Simulation summary

Task: estimate the PBE0@PBE result for rhombohedral Al2PSb(11-20) surface [R3m, #160] (4.1 Å thick film).
Answer: conduction band minimum below the vacuum level 3.06 eV

Task: estimate the DFT-PBEsol result for a two-dimensional crystal of Al4Ga2Se5S.
Answer: conduction band minimum below the vacuum level 3.88 eV

Q: What does HSE06@PBE give for orthorhombic ZnSiN2(100) surface (7.9 Å thick film)?
A: The conduction band minimum below the vacuum level is 3.08 eV.

Q: What does RPBE give for monoclinic Si5C3Ge2(100) surface [C2, #5] (7.6 Å thick film)?
A: The conduction band minimum below the vacuum level is 4.11 eV.